DFT results

At the GGA-PBEsol level, Cr2BaO4 (I4_1/amd, #141) (same cell size and shape as BaMo2O4) shows a largest local spin magnetic moment μ_spin of 2.369 μB.